compound; system; functional; remark; polar displacement ratio u_mid/u_bulk (mid-film component along u_bulk) [%]; magnitude of the in-plane cation–anion polar displacement at the film center [Å]; cation off-centering with respect to the anion sublattice in the middle of the film, toward the positive face [Å]
freestanding (111)-oriented Hf₀.₅Zr₀.₅O₂ thin film 3 cation layers thick, cut from the ferroelectric orthorhombic Pca2_1 phase; polarized along c, alternating planes of hafnium and zirconium, 4 oxygen per 45 Å² of each face exchanged for 2 fluorine apiece; r2SCAN+rVV10; "not checked against measurements; it may have no barrier to the lower form; only metastable"; 76; 0.193; 0.116